| formula | symmetry | case | functional | remark | result |
|---|---|---|---|---|---|
| rhombohedral Sr₂Mg₃Au₆ | R-3c | 197Au Mössbauer parameters | DFT (r2SCAN) | - | ΔEQ(Au) 1.40 mm/s; electric field gradient Vzz at Au 12.8 ×10²¹ V/m²; asymmetry parameter of the electric field gradient at Au 0.46 |
| tetragonal CsLiTe₂ | I-42d | - | r2SCAN+rVV10 | - | E_f -0.94 eV/atom |
| orthorhombic ScCoRu | Imma | - | r2SCAN+SOC | - | magneto-crystalline anisotropy energy density K_MCA 0.18 MJ/m³; E_MCA 0.049 meV per magnetic atom |
| tetragonal Ca₁₂Al₁₄O₃₃ | I-4 | - | DFT (r2SCAN) | signs depend on the cell's orientation | second-order NLO tensor element d14 -0.02 pm/V |
| Cu₃VS₄(110) [P-43m]/YCrO₃(100) [Pnma] interface | - | - | r2SCAN+rVV10 | - | interface separation energy 0.92 J/m²; interfacial dipole 1.79 eV |
| Na3Pd3IrO8 | C2/m | - | DFT (r2SCAN) | - | electric field gradient Vzz at Ir 42.5 ×10²¹ V/m²; asymmetry parameter of the electric field gradient at Ir 0.28; magnitude of CQ(Ir) 838 MHz; highest zero-field quadrupole resonance frequency of the Ir nuclei 425 MHz |
| trigonal LaF₃ | - | conduction electrons | HSE06+SOC | The electrons are so heavy that they may hop rather than move in bands, which the calculation assumes | S at carrier concentration 1e+18 cm⁻³ and T = 900 K -924 uV/K; S at carrier concentration 1e+19 cm⁻³ and T = 900 K -725 uV/K; S at carrier concentration 1e+20 cm⁻³ and T = 900 K -527 uV/K; S at carrier concentration 1e+21 cm⁻³ and T = 900 K -328 uV/K |
| monoclinic CuAuSe₄ | P2₁/m | free holes | HSE06+SOC | - | S at carrier concentration 1e+18 cm⁻³ and T = 900 K -5 uV/K |
| hexagonal Ir₂HfSn | P6₃/mmc | - | DFT (r2SCAN) | - | electric field gradient Vzz at Ir -24.8 ×10²¹ V/m²; asymmetry parameter of the electric field gradient at Ir 0.00 |
| tetragonal MoPd₄Pt₅ | P4/mmm | - | DFT (r2SCAN) | - | electric field gradient Vzz at Mo -0.32 ×10²¹ V/m²; magnitude of CQ(Mo) 0.171 MHz; highest zero-field quadrupole resonance frequency of the Mo nuclei 0.051 MHz |
| trigonal YCrWO₆ | P-31c | - | r2SCAN+SOC | - | magneto-crystalline anisotropy energy density K_MCA 0.0038 MJ/m³; E_MCA 0.0026 meV per magnetic atom |
| hexagonal KSnSb | P6₃mc | - | HSE06+SOC | - | intrinsic Seebeck coefficient at 300 K -126 uV/K |
| monoclinic LaMnN₂ | C2 | - | DFT (r2SCAN) | - | total magnetic moment per atom 0.00 Bohr magnetons per atom |
| Ca2IrB10 | Pbam | - | DFT (r2SCAN) | - | electric field gradient Vzz at Ir -28.4 ×10²¹ V/m²; asymmetry parameter of the electric field gradient at Ir 0.86 |
| monoclinic Rb₂AmO₃ | C2/m | - | DFT (r2SCAN) | - | nearest-neighbour bond length d(Am–O) 2.26 Å; nearest-neighbour bond length d(Rb–O) 2.71 Å |
| vertical BiITe/MoSe₂ heterostructure of monolayers | - | - | r2SCAN+rVV10 with HSE06 band edges | this method failed a lab check: barrier for holes | VBO (MoSe₂ − BiITe) 0.105 eV |